According to r²SCAN, hexagonal lanthanum oxide (space group P-3m1, No. 164) (biaxially strained by -0.8% in the (0001) plane) has a strain-induced change in total energy of 1.669 meV/atom and an average in-plane stress (tensile positive) of -1.926 GPa.
According to r²SCAN, CdZnGeSiO6 (space group R3, No. 146) has a computed Eg of 3.17 eV.
According to GGA-PBEsol, 2H-zinc sulfide (wurtzite input cell) has a formation enthalpy of -0.82 eV/atom. As measured, ZnS (zincblende, F-43m) has a formation enthalpy of -205 kJ/mol (298 K).
At the GGA-PBEsol level, ordered Sn0.75Ge0.25O2 (space group P2, No. 3) shows an a-axis lattice constant of 4.650 Å, a unit cell dimension b of 5.653 Å, a c of 5.140 Å, a D_calc of 6.844 g/cm3, a mean nearest-neighbor separation of 1.964 Å and a β (conventional cell) of 91.31 °.